Computed values

DFT-PBEsol gives beryllium- and titanium-codoped wurtzite GaN, with 12.5% and 12.5% of cation sites occupied, respectively (zero pressure, single Ga36Be6Ti6N48 SQS realization, uniform (no nucleation or domain walls) switching through the layered hexagonal structure) (remark: the same calculation in r2SCAN+rVV10 missed its lab check; real films switch at far lower fields) an intrinsic coercive field from the maximum slope of the switching path, forward of 25.4 MV/cm and an Ec (intrinsic, max. path slope, backward) of 26.0 MV/cm.
DFT (r2SCAN) predicts that wurtzite AlN with Zn on 16.7% of the cation sites and Si on 16.7% of the cation sites ((0001) film at +1% biaxial strain, one quasi-random Al32Zn8Si8N48 cell, uniform polarization reversal through the layered hexagonal structure) (remark: the same calculation in r2SCAN+rVV10 missed its lab check; real films switch at far lower fields) has an intrinsic coercive field from the maximum slope of the switching path, forward of 38.5 MV/cm and an Ec (intrinsic, max. path slope, backward) of 38.5 MV/cm.
DFT (r2SCAN) predicts that vacancy-compensated In-doped Pca2₁ ZrO2, In on 6.25% of cation sites and vacancies on 1.56% of O sites ((111) film, +2% biaxial strain, Zr30In2O63 SQS cell, homogeneous polarization switching via Pbcm with O crossing the cation planes) (remark: the same calculation in r2SCAN+rVV10 missed its lab check; real films switch at far lower fields) has an intrinsic coercive field from the maximum slope of the switching path, forward of 15.8 MV/cm and an Ec (intrinsic, max. path slope, backward) of 16.6 MV/cm.